Calculated properties

[r2SCAN+D3(BJ)] anhydrous lithium hydroxide in P4/nmm, No. 129, +2% biaxial strain parallel to (001): hole effective mass (harmonic mean over directions) = 1.862 mₑ, strain energy per atom = 1.672 meV atom⁻¹, average in-plane stress (tensile positive) = 1.760 GPa
[DFT-r2SCAN] Zn2CdMg3Te6 in Pm, No. 6: hole effective mass (harmonic mean over directions) = 0.335 mₑ
[GLLB-SC] matlockite-type SrFCl (remark: doubtful): hole effective mass (harmonic mean over directions) = 1.858 mₑ
[DFT-PBE] ScLaMgO4 in I4mm, No. 107: hole effective mass (harmonic mean over directions) = 2.375 mₑ
[optB86b-vdW] Hf2ScNaO6 in I-42m, No. 121, under 16 GPa pressure: hole effective mass (harmonic mean over directions) = 1.201 mₑ
[DFT-PBE] NaBiS2 in R-3m, +1.6% biaxial strain in the (0001) plane: hole effective mass (harmonic mean over directions) = 0.848 mₑ, strain energy per atom = 3.301 meV atom⁻¹, average in-plane stress (tensile positive) = 1.414 GPa
[DFT-r2SCAN] Na2GeO3 in Cmc21, +3% biaxial strain in the (001) plane, other dimensions held (remark: doubtful): hole effective mass (harmonic mean over directions) = 3.483 mₑ
[DFT-r2SCAN] defect chalcopyrite zinc gallium sulfide, under uniaxial strain of +1% in the [100] direction, other dimensions fixed: hole effective mass (harmonic mean over directions) = 0.495 mₑ, strain energy per atom = 0.386 meV atom⁻¹, axial stress under uniaxial loading (tensile positive) = 0.758 GPa
[DFT-PBEsol] hafnium zirconate in Pc, No. 7, -2% biaxial strain parallel to (100) (remark: doubtful): hole effective mass (harmonic mean over directions) = 2.696 mₑ
[LAK] Cd2PbTe3 in P3m1, No. 156: hole effective mass (harmonic mean over directions) = 0.638 mₑ
[DFT-PBEsol] TiHfSrBaO6 in P4/nmm, No. 129, -1.5% biaxial strain parallel to (001) (remark: doubtful): hole effective mass (harmonic mean over directions) = 1.279 mₑ
[DFT-PBE] Ge3Si3N8 in R-3m, No. 166, (0001) in-plane biaxial strain of +1.5%, no out-of-plane cell relaxation: hole effective mass (harmonic mean over directions) = 0.660 mₑ, average in-plane stress (tensile positive) = 9.661 GPa
[DFT-PBEsol] ZrSi2N4 in R3m, No. 160 (remark: doubtful): hole effective mass (harmonic mean over directions) = 0.930 mₑ
[DFT-r2SCAN] OsTiTe in F-43m, No. 216: hole effective mass (harmonic mean over directions) = 0.435 mₑ, shear modulus (VRH average) = 69.18 GPa, VRH Young's modulus = 183.0 GPa, elastic stiffness coefficient c11 = 262.2 GPa, elastic stiffness coefficient c12 = 126.7 GPa
[DFT-PBE] Al5PAs4 in I-4m2, No. 119: hole effective mass (harmonic mean over directions) = 0.251 mₑ
[DFT-PBE] ditantalum pentoxide in Pmmn, No. 59, +1.5% axial strain in the [001] direction: hole effective mass (harmonic mean over directions) = 2.295 mₑ